molecular N2 interstitial defect in amorphous InGaO (In/Ga = 1/5) by DD-PBE0 (remark: a learned potential made the glass; not checked against measurements; a lower hop is often missed; one hop doesn't show how mobile it is) → spread (1σ) over sites adjacent to voids in the lowest barrier for an elementary N2 diffusion step at charge 0 0.78 eV
an interstitial N2 molecule in amorphous In-Ga-Zn oxide (In:Ga:Zn = 3:1:2) by HSE06 (relaxed in HSE06) (remark: a learned potential made the glass; not checked against measurements; a lower hop is often missed; one hop doesn't show how mobile it is) → spread (1σ) over sites adjacent to voids in the lowest barrier for an elementary N2 diffusion step at charge 0 0.86 eV